Simulation summary

Formula	Space group	System	Functional	Net spin moment of the cell [μB]	Largest spin moment on one atom [μB]
Cs3MoO3F3	R3	Nb substituting for Mo, 1 in 4	DFT-PBEsol	1	0.307